First-principles data

compound & space group & functional & DD-r²SCANH direct–fundamental gap difference E$_{g}$,dir − E$_{g}$ [eV] \\
\hline
polar orthorhombic hafnium oxide & Pca2$_{1}$ & DD-r²SCANH with spin-orbit coupling & 0.28 \\
zirconium molybdate & C2/c & DD-r²SCANH with spin-orbit coupling & 0.09 \\
Sr5Ta4O15 & P-3m1 & DD-r²SCANH with spin-orbit coupling & 0.03 \\
Ba$_{2}$LaBiO$_{6}$ & C2/m & DD-r²SCANH with spin-orbit coupling & 0.34 \\
thallium(I) orthoborate & P6$_{3}$/m & DD-r²SCANH with spin-orbit coupling & 0.21 \\
Ag$_{2}$ZnGeSeS$_{3}$ & Cm & DD-r²SCANH with spin-orbit coupling & 0.00 \\
BaCa2Sn2O7 & Cmc21 & DD-r²SCANH with spin-orbit coupling & 0.14 \\
Pb$_{2}$Ti$_{3}$O$_{8}$ & C2/m & DD-r²SCANH with spin-orbit coupling & 0.23 \\
YMoN3 & C2/c & DD-r²SCANH with spin-orbit coupling & 0.22 \\
Ruddlesden-Popper Ca$_{3}$Ti$_{2}$O$_{7}$ & - & DD-r²SCANH & 0.05 \\
ZnGeTeO6 & P312 & DD-r²SCANH with spin-orbit coupling & 0.12 \\
breyite (CaSiO3) & P-1 & DD-r²SCANH & 0.00 \\
GeLi$_{2}$S$_{4}$Zn & Pc & DD-r²SCANH with spin-orbit coupling & 0.16 \\
ZnGa2GeN4 & I-42m & DD-r²SCANH with spin-orbit coupling & 0.00 \\
AlSiS & R-3m & DD-r²SCANH & 0.80 \\
thiogallate-type cadmium aluminum selenide & - & DD-r²SCANH with spin-orbit coupling & 0.00 \\